a Pca2_1 HfO2 (101) slab in vacuum (7 cation layers) (uncapped clean surfaces, c-axis polar) was studied in r2SCAN+rVV10 (remark: not checked against measurements; it may have no barrier to the lower form; only metastable), where its effective coordination number (ECoN) of cation layer 7 from the positive polar face equals 4.9.